Relaxed structures from a DFT study of interstitial H near the interface of SiO2 on GaN(1-100)

They can include metastable forms and reference structures, such as a clean host or a free molecule. Learned potentials proposed many of the starting structures, and made any amorphous part.

A periodic cell (Ga80H5N80O70Si35, charge +1), relaxed in r2SCAN:
270
Lattice="12.7344 0 0 0 10.3688 0 -0.7418 0.9081 25.2844" pbc="T T T"
N 10.894 4.716 0.436
Ga 10.903 2.741 0.601
N 4.575 4.841 0.62
Ga 1.391 8.049 0.601
N 10.849 9.902 0.644
N 1.46 10.038 0.591
Ga 1.402 2.8 0.677
N 7.718 4.617 0.701
N 1.393 4.753 0.665
Ga 10.932 7.948 0.652
Ga 7.738 8.02 0.689
Ga 4.592 2.884 0.794
Ga 4.549 8.061 0.79
N 4.621 10.016 0.82
Ga 7.73 2.703 0.942
N 7.697 9.987 0.901
Ga 12.52 0.245 1.49
Ga 12.484 5.433 1.475
N 12.511 2.194 1.571
Ga 6.168 5.429 1.647
Ga 9.336 5.372 1.553
Ga 2.968 5.484 1.584
N 9.342 7.319 1.626
N 12.549 7.384 1.587
Ga 9.343 0.217 1.721
Ga 2.984 0.285 1.682
N 2.979 2.236 1.676
N 9.402 2.161 1.727
N 2.92 7.425 1.664
N 6.158 7.372 1.678
Ga 6.145 0.269 1.831
N 6.109 2.209 1.829
Ga 12.507 2.828 3.409
N 2.967 4.814 3.428
N 9.342 4.779 3.424
N 12.501 4.791 3.351
Ga 12.528 8.014 3.419
N 12.523 9.977 3.371
Ga 9.366 2.827 3.519
Ga 2.962 2.858 3.493
N 6.147 4.805 3.491
Ga 2.938 8.029 3.491
Ga 6.153 8.003 3.513
Ga 9.345 7.977 3.461
N 9.345 9.933 3.525
N 2.961 9.985 3.493
Ga 6.143 2.856 3.6
N 6.143 9.951 3.607
Ga 1.349 5.434 4.331
Ga 10.941 5.425 4.341
Ga 7.763 0.232 4.446
Ga 10.958 0.229 4.372
Ga 1.348 0.254 4.361
Ga 4.533 0.251 4.449
N 1.353 2.21 4.375
N 7.768 2.191 4.446
N 10.957 2.185 4.409
Ga 4.541 5.447 4.391
Ga 7.761 5.427 4.385
N 1.352 7.384 4.408
N 4.534 7.391 4.419
N 7.757 7.37 4.417
N 10.953 7.374 4.386
N 4.531 2.205 4.454
Ga 1.355 2.84 6.207
Ga 10.932 2.834 6.228
N 1.357 4.796 6.189
N 4.55 4.799 6.236
N 7.751 4.789 6.232
N 10.928 4.79 6.199
Ga 1.364 8.023 6.238
Ga 7.748 8.015 6.247
Ga 10.947 8.015 6.223
N 1.36 9.978 6.207
N 10.941 9.967 6.22
Ga 4.543 2.845 6.265
Ga 7.756 2.835 6.263
Ga 4.537 8.022 6.255
N 4.536 9.972 6.271
N 7.748 9.965 6.274
N 2.94 2.2 7.143
Ga 2.943 5.437 7.128
Ga 6.153 5.432 7.141
Ga 9.346 5.427 7.14
Ga 12.511 5.433 7.131
Ga 9.353 10.61 7.145
Ga 12.52 10.611 7.143
N 6.152 2.199 7.164
N 9.347 2.197 7.181
N 12.511 2.196 7.15
N -0.207 7.383 7.197
N 2.944 7.389 7.197
N 6.138 7.381 7.163
N 9.357 7.377 7.152
Ga 2.938 10.614 7.152
Ga 6.139 10.611 7.153
Ga -0.234 2.84 8.966
Ga 2.947 2.841 8.958
Ga 6.15 2.841 8.985
Ga 9.328 2.839 9.01
N -0.23 4.798 8.984
N 2.945 4.799 8.97
N 6.156 4.795 8.993
N 9.339 4.79 8.997
Ga -0.188 8.025 9.039
Ga 2.945 8.031 9.044
Ga 6.126 8.021 8.991
Ga 9.357 8.025 8.972
N -0.217 9.972 8.983
N 2.941 9.975 8.989
N 6.131 9.97 8.984
N 9.338 9.978 8.986
N 1.354 2.183 9.855
N 4.55 2.189 9.864
N 10.919 2.209 9.935
Ga 4.545 5.445 9.871
Ga 7.748 5.413 9.913
Ga 10.924 5.423 9.917
Ga 1.362 5.463 9.892
N 7.752 7.362 9.854
N 10.942 7.373 9.942
Ga 1.365 10.588 9.926
Ga 4.534 10.598 9.901
Ga 7.723 10.63 9.863
Ga 10.934 10.618 9.888
N 7.727 2.218 9.956
N 4.537 7.394 9.976
N 1.388 7.407 10.074
Ga 1.359 2.874 11.625
Ga 7.739 8.046 11.624
Ga 4.53 2.847 11.658
N 1.349 4.839 11.706
N 4.55 4.805 11.683
Ga 10.957 8.028 11.745
N 4.51 9.963 11.727
N 7.706 9.985 11.673
N 10.933 9.967 11.711
Ga 7.687 2.824 11.813
Ga 10.924 2.848 11.761
N 7.767 4.776 11.812
N 10.899 4.806 11.796
Ga 4.555 8.029 11.832
N 1.363 9.945 11.759
Ga 1.407 8.026 11.994
N 2.927 2.236 12.516
N -0.19 2.164 12.612
N 9.321 2.159 12.645
Ga 2.969 5.425 12.644
N 6.235 7.333 12.607
N 9.307 7.434 12.637
Ga 9.312 10.594 12.568
N 6.067 2.138 12.724
Ga -0.205 5.384 12.728
Ga 6.116 5.376 12.672
Ga 9.33 5.479 12.678
Ga 6.11 10.547 12.66
Ga -0.221 10.563 12.682
Ga 2.941 10.624 12.72
N -0.258 7.338 12.903
N 3.084 7.38 13.095
H 9.356 2.389 13.639
O 2.86 4.468 14.149
Si 0.004 2.787 14.237
Si 2.863 2.881 14.154
O -0.237 4.37 14.246
O 6.015 4.384 14.202
Si 6.349 7.968 14.25
Si 9.186 8.212 14.232
O 6.097 9.542 14.189
O 9.196 9.797 14.186
H 2.849 10.293 14.197
Si 5.728 2.815 14.336
O -0.306 9.642 14.272
Si 12.143 8.092 14.498
O 1.472 2.326 14.771
O 4.234 2.367 14.819
O 9.715 5.257 14.773
H 10.265 6.079 14.893
O 5.189 7.073 14.938
Si 3.61 7.494 14.876
O 7.82 7.604 14.878
O 10.573 7.695 14.916
O 11.617 1.966 15.068
O 6.589 2.06 15.449
O 3.68 8.93 15.67
O 2.802 6.471 15.821
O 0.125 7.403 15.757
O 8.029 3.961 16.242
Si 9.448 4.646 16.344
Si 11.457 2.245 16.649
Si 7.316 2.61 16.768
O 10.553 3.574 16.752
O 8.31 1.404 17.079
O 0.16 2.582 17.273
Si 3.884 9.167 17.282
O 10.817 0.994 17.432
O 9.483 5.801 17.434
Si 0.071 7.598 17.384
Si 2.758 6.422 17.456
O 0.361 9.172 17.606
O 2.767 10.282 17.66
O 1.216 6.591 17.924
O 3.624 7.702 17.942
O 5.278 9.636 17.986
O 6.487 3.021 18.072
O 3.386 5.09 18.103
O 11.427 7.267 18.138
Si 9.387 1.041 18.198
Si 1.433 9.956 18.522
Si 10.113 6.546 18.736
O 9.037 10.001 18.819
Si 0.491 2.452 18.855
O 0.837 0.916 19.18
O 1.7 3.412 19.174
O 8.936 7.511 19.239
O 9.418 2.231 19.299
O 4.25 2.854 19.272
Si 3.153 4.026 19.312
Si 5.823 2.596 19.487
Si 5.623 9.876 19.584
O 11.952 2.932 19.704
O 1.844 8.922 19.665
O 6.089 1.041 19.775
Si 8.535 8.919 19.897
O 10.514 5.63 20.017
O 6.918 8.999 20.058
Si 10.61 2.382 20.402
O 4.291 9.624 20.494
O 6.433 3.427 20.738
O 3.218 4.685 20.773
Si 2.933 8.775 20.834
O 10.909 0.895 20.92
O 3.395 7.253 20.91
O 8.22 5.318 21.175
O 5.546 5.842 21.218
O 9.396 9.134 21.264
Si 9.813 5.062 21.379
O 10.126 3.474 21.479
Si 3.946 5.896 21.518
Si 6.738 4.792 21.552
O 12.052 8.982 21.778
Si 10.719 9.924 21.806
O 2.064 9.147 22.131
O 10.388 5.729 22.765
Si 0.586 9.289 22.785
O 3.517 5.788 23.087
O 0.325 10.879 23.097
O 6.723 4.677 23.172
O 10.55 10.466 23.309
O 2.632 0.895 23.838
O 8.216 11.05 23.82
O 8.284 6.608 23.943
O 5.431 11.076 23.881
Si 9.888 6.471 24.128
O 5.642 6.824 24.127
O 0.555 8.431 24.149
Si 9.745 1.056 24.288
Si 1.097 1.294 24.251
Si 6.912 5.859 24.255
O 10.081 2.623 24.366
O 0.784 2.857 24.357
Si 4.049 6.624 24.356
O 10.445 7.939 24.369
Si 6.863 1.174 24.542
Si 4.033 1.308 24.494
O 4.079 2.904 24.536
O 3.48 8.103 24.504
H 7.053 8.732 24.466
O 6.953 2.746 24.664
H 0.678 6.003 24.984

A periodic cell (Ga80H5N80O70Si35, charge -1), relaxed in r2SCAN:
270
Lattice="12.7344 0 0 0 10.3688 0 -0.7418 0.9081 25.2844" pbc="T T T"
N 10.864 4.718 0.514
Ga 10.878 2.741 0.609
N 1.361 4.762 0.64
N 4.559 4.83 0.578
Ga 1.367 8.057 0.588
N 1.433 10.047 0.569
Ga 1.375 2.809 0.657
N 7.702 4.619 0.689
Ga 4.527 8.044 0.736
Ga 7.717 8.017 0.672
Ga 10.914 7.957 0.66
N 10.822 9.909 0.652
Ga 4.572 2.881 0.771
N 4.598 10.008 0.786
Ga 7.705 2.704 0.93
N 7.673 9.982 0.883
Ga 12.499 0.253 1.487
Ga 12.471 5.444 1.494
Ga 2.949 5.487 1.543
N 2.956 2.24 1.643
N 12.492 2.2 1.557
Ga 6.142 5.43 1.622
Ga 9.303 5.38 1.579
N 9.315 7.328 1.613
N 2.905 7.428 1.624
N 6.13 7.371 1.642
N 12.535 7.397 1.582
Ga 9.312 0.222 1.718
Ga 2.963 0.288 1.657
N 9.372 2.164 1.716
Ga 6.118 0.268 1.808
N 6.082 2.207 1.807
N 12.483 4.8 3.344
Ga 12.486 2.84 3.401
N 2.942 4.823 3.38
N 9.314 4.786 3.422
Ga 12.508 8.029 3.415
N 12.5 9.99 3.354
Ga 9.339 2.835 3.512
Ga 2.937 2.869 3.467
N 6.12 4.811 3.456
Ga 2.917 8.037 3.459
Ga 6.124 8.009 3.486
Ga 9.319 7.99 3.453
N 9.319 9.944 3.511
N 2.935 9.993 3.459
Ga 6.115 2.863 3.582
N 6.115 9.957 3.577
Ga 1.328 0.267 4.346
N 1.334 2.221 4.348
Ga 1.335 5.447 4.314
Ga 10.919 5.438 4.334
Ga 7.732 0.243 4.431
Ga 10.934 0.242 4.362
Ga 4.505 0.262 4.425
N 4.5 2.215 4.421
N 7.738 2.2 4.417
N 10.936 2.197 4.383
Ga 7.729 5.438 4.371
Ga 4.51 5.457 4.359
N 1.337 7.397 4.378
N 4.507 7.401 4.38
N 7.726 7.381 4.383
N 10.93 7.387 4.359
N 1.339 4.81 6.149
Ga 7.729 2.849 6.245
Ga 10.912 2.85 6.215
Ga 1.333 2.857 6.193
Ga 4.512 2.861 6.242
N 4.512 4.812 6.182
N 7.722 4.801 6.194
N 10.908 4.803 6.166
Ga 1.34 8.039 6.22
Ga 4.506 8.037 6.228
Ga 7.72 8.028 6.227
Ga 10.922 8.029 6.21
N 1.335 9.993 6.176
N 4.502 9.985 6.232
N 7.72 9.978 6.243
N 10.918 9.982 6.192
Ga 2.91 0.262 7.134
Ga 6.108 0.258 7.125
Ga 9.327 0.256 7.127
Ga 12.496 0.258 7.129
N 2.915 2.215 7.12
N 6.119 2.211 7.117
N 9.324 2.21 7.137
N 12.492 2.211 7.121
Ga 6.116 5.447 7.099
Ga 9.322 5.439 7.117
Ga 12.492 5.448 7.11
Ga 2.917 5.451 7.108
N 6.105 7.397 7.112
N 9.329 7.391 7.11
N 2.917 7.404 7.163
N 12.504 7.401 7.16
N -0.242 4.817 8.927
N 2.914 4.816 8.931
N 6.108 4.813 8.909
N 9.318 4.804 8.936
N -0.239 9.986 8.95
N 6.091 9.982 8.933
N 9.313 9.987 8.945
Ga -0.259 2.867 8.955
Ga 2.92 2.862 8.952
Ga 6.125 2.868 8.951
Ga 9.309 2.858 8.985
Ga -0.223 8.038 9.024
Ga 2.911 8.046 9.027
Ga 6.096 8.034 8.959
Ga 9.329 8.033 8.952
N 2.91 9.992 8.955
N 1.329 2.205 9.847
N 4.53 2.208 9.834
Ga 4.524 5.455 9.837
N 7.713 7.38 9.792
Ga 7.689 10.642 9.821
N 7.7 2.217 9.875
N 10.902 2.217 9.891
Ga 7.718 5.423 9.87
Ga 10.893 5.431 9.912
Ga 1.328 5.474 9.877
N 4.506 7.409 9.929
N 10.913 7.391 9.899
Ga 1.335 10.608 9.908
Ga 4.508 10.619 9.87
Ga 10.906 10.635 9.866
N 1.355 7.423 10.043
Ga 1.332 2.905 11.634
Ga 4.527 2.874 11.641
N 4.512 4.826 11.637
N 7.671 4.772 11.645
Ga 7.723 8.046 11.586
N 7.65 10.006 11.611
Ga 7.671 2.873 11.737
Ga 10.909 2.901 11.735
N 10.925 4.809 11.702
N 1.331 4.867 11.685
Ga 10.882 8.026 11.73
N 1.337 9.963 11.727
N 4.48 9.983 11.681
N 10.913 9.989 11.671
Ga 4.531 8.047 11.792
Ga 1.351 8.041 11.982
N 2.922 2.248 12.498
Ga 9.269 10.611 12.512
N -0.209 2.177 12.63
N 9.296 2.166 12.553
Ga 2.945 5.434 12.61
Ga 6.133 5.384 12.585
N 6.191 7.352 12.56
N 9.255 7.553 12.583
Ga -0.258 10.594 12.642
Ga 6.088 10.573 12.62
N 6.065 2.161 12.7
Ga -0.285 5.406 12.695
Ga 2.918 10.638 12.681
N -0.301 7.375 12.899
N 3.043 7.406 13.04
Ga 9.245 5.287 13.071
H 9.294 2.461 13.533
Si 2.908 2.886 14.141
O 2.937 4.471 14.119
O 5.99 9.554 14.14
Si 0.038 2.817 14.249
O -0.119 4.397 14.202
O 5.986 4.443 14.151
Si 6.295 7.984 14.202
Si 9.116 8.289 14.15
O -0.31 9.705 14.243
O 9.067 9.89 14.154
H 2.844 10.293 14.156
Si 5.77 2.871 14.308
Si 12.069 8.166 14.478
O 1.517 2.349 14.776
O 4.287 2.367 14.806
Si 3.547 7.51 14.803
O 7.763 7.674 14.845
O 5.124 7.096 14.899
O 10.498 7.871 14.895
O 11.699 2.04 15.182
O 6.712 2.224 15.429
H 10.357 6.352 15.591
O 2.661 6.492 15.692
O 3.601 8.914 15.664
O 0.035 7.552 15.79
O 10.644 5.472 15.871
O 8.533 3.83 16.261
Si 7.532 2.662 16.729
Si 11.656 2.053 16.789
Si 9.853 4.525 16.868
O 8.298 1.308 17.126
O 10.915 3.389 17.264
Si 2.619 6.338 17.311
Si 3.809 9.044 17.278
O 10.849 0.789 17.398
O 0.404 2.088 17.425
Si -0.077 7.538 17.409
O 2.668 10.108 17.728
O 1.096 6.504 17.848
O 3.189 4.933 17.859
O 3.57 7.537 17.862
O 0.227 9.055 17.893
O 6.687 3.169 18.016
O 5.199 9.521 17.991
O 11.262 7.152 18.124
Si 9.437 0.94 18.178
O 9.408 5.277 18.224
Si 1.429 9.739 18.704
O 9.063 9.927 18.857
Si 0.673 2.185 19.02
Si 10.101 6.481 19.029
Si 3.183 4.082 19.237
O 9.525 2.133 19.286
O 1.902 3.141 19.316
O 4.481 3.155 19.347
Si 6.015 2.695 19.407
O 8.88 7.464 19.393
O 6.108 1.099 19.548
Si 5.598 9.94 19.53
O 0.973 11.047 19.528
O 1.987 8.634 19.729
O 12.117 2.784 19.773
Si 8.497 8.914 19.958
O 6.876 9.07 20.084
Si 10.701 2.324 20.388
O 10.734 5.89 20.407
O 3.116 5.054 20.525
O 4.264 9.844 20.481
O 6.721 3.321 20.738
Si 3.053 8.829 20.919
O 10.926 0.854 20.98
O 5.617 5.637 21.149
O 3.847 7.481 21.213
O 8.356 5.299 21.278
O 9.344 9.145 21.339
O 10.245 3.457 21.439
Si 9.944 5.041 21.534
Si 4.054 5.93 21.483
Si 6.877 4.704 21.559
O 12.036 8.951 21.801
Si 10.699 9.892 21.849
O 2.069 9.207 22.131
Si 0.584 9.3 22.774
O 10.451 5.554 22.999
O 3.574 5.686 23.034
O 0.3 10.887 23.081
O 6.79 4.652 23.182
O 10.545 10.432 23.359
O 2.606 0.914 23.817
O 8.201 11.053 23.807
O 5.411 11.072 23.855
O 8.301 6.621 23.961
O 5.648 6.795 24.072
O 0.57 8.439 24.136
Si 1.069 1.305 24.234
Si 6.93 5.854 24.245
Si 9.893 6.446 24.224
Si 9.726 1.053 24.296
O 0.756 2.868 24.333
Si 4.052 6.579 24.299
O 10.055 2.623 24.365
O 10.464 7.916 24.399
H 7.025 8.734 24.446
Si 6.842 1.165 24.528
Si 4.014 1.309 24.471
O 4.068 2.904 24.51
O 3.477 8.058 24.451
O 6.922 2.735 24.658
H 0.627 6.015 24.96

A periodic cell (Ga80H5N80O70Si35, net moment 1 μB), relaxed in r2SCAN:
270
Lattice="12.7344 0 0 0 10.3688 0 -0.7418 0.9081 25.2844" pbc="T T T"
N 10.898 4.697 0.398
Ga 10.909 2.724 0.578
N 4.576 4.834 0.617
Ga 10.936 7.93 0.635
Ga 1.395 8.038 0.595
N 10.855 9.884 0.631
N 1.467 10.028 0.587
Ga 1.407 2.79 0.673
N 7.716 4.604 0.682
N 1.399 4.743 0.655
Ga 7.742 8.01 0.679
Ga 4.597 2.877 0.791
Ga 4.553 8.053 0.79
N 4.625 10.008 0.814
Ga 7.736 2.693 0.933
N 7.702 9.978 0.89
Ga 12.523 0.232 1.483
Ga 9.342 5.356 1.529
Ga 12.484 5.418 1.456
N 12.514 2.182 1.56
Ga 6.174 5.42 1.639
Ga 2.971 5.475 1.582
N 9.346 7.305 1.611
N 12.551 7.37 1.574
Ga 9.351 0.205 1.709
Ga 2.989 0.276 1.68
N 9.41 2.149 1.712
N 2.985 2.227 1.671
N 2.923 7.416 1.661
N 6.163 7.363 1.671
Ga 6.151 0.26 1.825
N 6.115 2.199 1.821
N 12.506 4.779 3.334
Ga 12.512 2.817 3.401
N 2.972 4.804 3.421
N 9.35 4.768 3.402
Ga 12.532 8.001 3.41
N 12.529 9.965 3.361
Ga 2.968 2.848 3.49
Ga 9.375 2.815 3.507
N 6.153 4.795 3.48
Ga 2.942 8.019 3.49
Ga 6.16 7.993 3.509
Ga 9.353 7.964 3.45
N 9.354 9.921 3.511
N 2.967 9.976 3.487
Ga 6.15 2.846 3.595
N 6.149 9.941 3.598
Ga 1.352 5.423 4.325
Ga 10.947 5.413 4.331
Ga 1.353 0.243 4.359
Ga 4.54 0.241 4.446
Ga 7.771 0.221 4.438
Ga 10.965 0.216 4.367
N 1.357 2.199 4.366
N 4.537 2.196 4.446
N 7.777 2.18 4.433
N 10.964 2.173 4.398
Ga 4.548 5.436 4.387
Ga 7.77 5.415 4.375
N 1.356 7.374 4.4
N 4.54 7.381 4.411
N 7.764 7.359 4.405
N 10.958 7.362 4.375
Ga 1.362 2.829 6.205
Ga 10.942 2.823 6.223
N 1.363 4.785 6.177
N 4.557 4.789 6.225
N 7.761 4.778 6.215
N 10.937 4.779 6.184
Ga 1.369 8.012 6.237
Ga 7.758 8.003 6.242
Ga 10.955 8.002 6.22
N 1.367 9.967 6.201
N 10.952 9.956 6.21
Ga 4.551 2.835 6.262
Ga 7.766 2.824 6.256
Ga 4.544 8.011 6.254
N 4.542 9.961 6.263
N 7.758 9.954 6.26
N 2.948 2.189 7.135
N 6.162 2.188 7.15
N 12.52 2.185 7.145
Ga 2.949 5.426 7.124
Ga 6.164 5.42 7.135
Ga 9.356 5.414 7.136
Ga 12.517 5.42 7.133
N 9.364 7.365 7.141
Ga -0.206 10.598 7.147
Ga 6.15 10.6 7.147
Ga 9.362 10.598 7.14
N 9.356 2.185 7.167
N -0.2 7.372 7.192
N 2.95 7.379 7.189
N 6.147 7.37 7.152
Ga 2.944 10.603 7.153
Ga -0.225 2.828 8.971
Ga 2.956 2.83 8.957
Ga 6.164 2.832 8.979
Ga 9.34 2.827 9.006
N -0.222 4.785 8.977
N 2.95 4.788 8.958
N 6.169 4.784 8.974
N 9.35 4.776 8.978
Ga -0.183 8.01 9.046
Ga 2.951 8.018 9.046
Ga 6.14 8.009 8.991
Ga 9.367 8.008 8.971
N -0.204 9.959 8.983
N 2.949 9.963 8.986
N 6.143 9.958 8.969
N 9.348 9.963 8.97
N 7.761 7.35 9.845
N 1.367 2.169 9.854
N 4.562 2.178 9.852
N 7.739 2.202 9.938
N 10.93 2.193 9.926
Ga 1.367 5.448 9.897
Ga 4.557 5.432 9.857
Ga 7.766 5.398 9.92
Ga 10.925 5.405 9.932
N 10.948 7.359 9.935
Ga 1.377 10.575 9.94
Ga 4.548 10.588 9.894
Ga 7.736 10.615 9.862
Ga 10.938 10.603 9.889
N 4.546 7.381 9.963
N 1.396 7.394 10.073
Ga 1.376 2.86 11.631
Ga 7.766 8.024 11.631
Ga 4.55 2.836 11.651
N 1.358 4.825 11.709
N 4.561 4.796 11.66
N 4.54 9.947 11.713
N 10.932 9.948 11.697
N 7.721 9.969 11.661
Ga 7.711 2.824 11.801
Ga 10.932 2.841 11.762
N 7.783 4.765 11.78
N 10.899 4.787 11.781
Ga 4.571 8.017 11.827
Ga 10.947 8 11.756
N 1.376 9.929 11.782
Ga 1.403 8.007 12.011
N 2.95 2.226 12.523
N -0.171 2.149 12.604
N 9.333 2.135 12.634
Ga 2.984 5.42 12.628
Ga 6.145 5.367 12.639
N 6.242 7.323 12.598
N 9.312 7.406 12.634
Ga 9.32 10.568 12.589
N 6.087 2.131 12.708
Ga -0.225 5.367 12.726
Ga -0.231 10.548 12.675
Ga 6.135 10.538 12.653
Ga 9.338 5.425 12.795
Ga 2.976 10.589 12.771
N -0.256 7.313 12.897
N 3.09 7.375 13.087
H 9.361 2.419 13.617
O 2.934 4.483 14.145
Si 0.024 2.782 14.23
Si 2.906 2.898 14.152
O -0.226 4.359 14.241
O 6.004 4.399 14.173
Si 6.362 7.956 14.243
Si 9.202 8.15 14.247
O 6.102 9.531 14.179
O -0.386 9.605 14.232
O 9.163 9.745 14.182
Si 5.76 2.827 14.316
Si 12.101 8.05 14.5
O 9.462 4.996 14.567
O 1.507 2.382 14.769
O 4.271 2.356 14.818
O 5.189 7.084 14.937
Si 3.615 7.502 14.87
O 7.813 7.571 14.88
O 10.572 7.68 14.943
O 11.662 1.92 15.046
O 6.676 2.125 15.411
H 1.151 10.289 15.501
H 1.84 10.532 15.602
O 3.679 8.952 15.658
O 2.823 6.474 15.827
O 0.159 7.422 15.751
Si 9.367 4.691 16.145
O 7.91 4.106 16.495
Si 11.38 2.28 16.593
O 10.402 3.534 16.601
Si 7.277 2.674 16.803
O 8.253 1.45 17.122
O 9.605 5.866 17.229
O 0.053 2.688 17.26
Si 3.912 9.166 17.276
O 10.784 1.018 17.402
Si 0.09 7.601 17.375
Si 2.778 6.42 17.46
O 0.394 9.173 17.605
O 2.827 10.288 17.712
O 1.238 6.595 17.925
O 3.641 7.705 17.941
O 6.3 2.931 18.045
O 5.313 9.617 17.983
O 3.41 5.096 18.134
Si 9.365 1.06 18.184
O 11.469 7.292 18.173
Si 1.448 9.982 18.51
Si 10.112 6.528 18.608
Si 0.439 2.497 18.815
O 9.041 10.008 18.799
O 0.834 0.964 19.1
O 1.639 3.475 19.121
O 8.93 7.494 19.131
O 9.405 2.227 19.31
O 4.15 2.8 19.348
Si 3.108 4.023 19.322
Si 5.736 2.552 19.5
Si 5.637 9.841 19.587
O 11.94 2.93 19.743
O 1.824 8.975 19.69
O 6.046 1.013 19.833
Si 8.557 8.886 19.837
O 10.439 5.587 19.913
O 6.943 8.976 20.045
Si 10.588 2.381 20.411
O 4.313 9.553 20.5
O 6.381 3.422 20.713
O 3.155 4.663 20.795
Si 2.922 8.764 20.834
O 10.89 0.895 20.938
O 3.317 7.221 20.897
O 8.17 5.324 21.14
O 5.492 5.833 21.212
O 9.43 9.075 21.209
Si 9.77 5.07 21.306
O 10.085 3.485 21.471
Si 6.695 4.785 21.523
Si 3.893 5.88 21.516
O 12.069 8.976 21.764
Si 10.719 9.896 21.781
O 2.079 9.143 22.15
O 10.356 5.757 22.688
Si 0.592 9.282 22.781
O 6.7 4.666 23.147
O 3.488 5.786 23.093
O 0.321 10.87 23.101
O 10.536 10.416 23.296
O 2.635 0.891 23.832
O 8.218 11.039 23.809
O 8.274 6.593 23.924
O 5.434 11.072 23.874
Si 9.881 6.458 24.082
O 5.635 6.812 24.115
O 0.551 8.421 24.145
Si 1.1 1.286 24.248
Si 6.902 5.841 24.233
Si 9.752 1.029 24.27
O 10.1 2.594 24.348
O 0.79 2.85 24.352
Si 4.043 6.618 24.353
O 10.441 7.921 24.351
Si 6.867 1.167 24.532
Si 4.037 1.301 24.489
O 4.084 2.897 24.531
O 3.481 8.099 24.504
H 7.05 8.721 24.455
O 6.963 2.74 24.652
H 0.689 5.99 24.973
